Calculated properties

## Ga2 Ge1 Mg1 N4 [#121]
GGA-PBEsol results
hole mass (harmonic mean over directions): 0.491 m_e
shear modulus (Hill average): 92.82 GPa
Young's modulus (Hill average): 236.2 GPa
elastic constant C11: 251.9 GPa
elastic constant C12: 128.3 GPa

## Au2 Br4 Cs3 Rb3 [#12]
r²SCAN results
hole mass (harmonic mean over directions): 1.827 m_e
highest zone-centre vibration of the computed cell: 87.43 cm⁻¹
energy of mixing from Rb3AuBr2 and Cs3AuBr2 in the Immm structure: 4.691 meV/atom

## Al1 As1 Ga2 Sb2 [#44]
AM05 results
hole mass (harmonic mean over directions): 0.098 m_e

## KGaPH [P3m1]
HSE06 results
remark: doubtful
hole mass (harmonic mean over directions): 0.280 m_e

## Be1 Cd2 Mg1 S2 Se2 [#6]
optB88-vdW results
hole mass (harmonic mean over directions): 0.446 m_e

## Ga1 Ge1 P1 [#156]
r²SCAN results
hole mass (harmonic mean over directions): 0.152 m_e

## Cl2 Hg1 I2 Pb2 [#8]
vdW-DF2 results
hole mass (harmonic mean over directions): 0.558 m_e

## Ca1 Se3 Sn2 [#71]
LDA results
hole mass (harmonic mean over directions): 0.106 m_e
shear modulus (Hill average): 33.06 GPa
Young's modulus (Hill average): 83.43 GPa
Poisson's ratio (Hill average): 0.262
longitudinal speed of sound in a polycrystal: 4.294 km/s